{"formula": "Si0.5Ge0.5(100)-(2×1), with one H on each dimer atom, then modified (added O: 0.8 per nm²)", "case": "recoil ejection of SiH from the surface, kick along the outward normal to the group SiH as a whole, which has 1 Si-Si, 1 Si-Ge and 1 Si-O bonds to the surface and whose Si lies 1.38 Å below the highest atom, 1.22 nm² cell at 0 K, one trajectory after a recoil of 11.85 eV", "xc": "r2SCAN molecular dynamics", "Δz(SiH, t = 6.12 fs) [Å]": 0.53, "Δz(SiH, t = 12.2 fs) [Å]": 1.00, "Δz(SiH, t = 20.71 fs) [Å]": 1.55, "Δz(SiH, t = 29.8 fs) [Å]": 2.01, "Δz(SiH, t = 42.01 fs) [Å]": 2.51, "Δz(SiH, t = 57.04 fs) [Å]": 3.02}